Simulation summary

At the r2SCAN level, YNiO3 (Pnma) shows an E_form of -2.52 eV/atom.
According to r2SCAN, Sr2LuRuO6 (strontium lutetium ruthenium oxide) (P21/c) has a crystallographic density Dx of 6.81 g/cm3, a signed distance to the hull of all other phases (positive above) of -43 meV atom⁻¹ and a crystal binding energy relative to isolated atoms of 5.87 eV/atom.